DFT results

DFT-r2SCAN gives NH4AgBr3 (No. 115) a reflectance trough wavelength of 450 nm and a reflectance R(λ_dip) of 0.0 %.
DFT-r2SCAN predicts that Y5SnS4 (No. 87) has a reflectance trough wavelength of 690 nm and a reflectance R(λ_dip) of 23 %.
DFT-r2SCAN gives Nb3AlB8 (No. 191) a reflectance trough wavelength of 470 nm and a reflectance R(λ_dip) of 49 %.
DFT-r2SCAN predicts that NbCuZnIn (No. 47) has a reflectance trough wavelength of 660 nm and a reflectance R(λ_dip) of 40 %.
DFT-r2SCAN predicts that ordered Mg0.25Zn0.75 (No. 59) has a reflectance trough wavelength of 690 nm and a reflectance R(λ_dip) of 73 %.
r²SCAN+rVV10 predicts that PdSn4As2 (No. 12) has a reflectance trough wavelength of 490 nm and a reflectance R(λ_dip) of 51 %.
DFT-r2SCAN predicts that Rh2FeSi (No. 139) has a reflectance trough wavelength of 650 nm and a reflectance R(λ_dip) of 48 %.
DFT-r2SCAN predicts that Sr2Au5Zn2 (No. 123) has a reflectance trough wavelength of 600 nm and a reflectance R(λ_dip) of 63 %.
DFT-r2SCAN gives Sc4Rh2Cu3 (No. 12) a reflectance trough wavelength of 510 nm and a reflectance R(λ_dip) of 39 %.
DFT-r2SCAN gives Sr2ZnSbO6 (No. 148) a reflectance trough wavelength of 540 nm and a reflectance R(λ_dip) of 2 %.
DFT-r2SCAN predicts that MgIr2Ga (No. 225) has a reflectance trough wavelength of 710 nm and a reflectance R(λ_dip) of 37 %.
DFT-r2SCAN gives Hf2Be2Tl (No. 65) a reflectance trough wavelength of 560 nm and a reflectance R(λ_dip) of 47 %.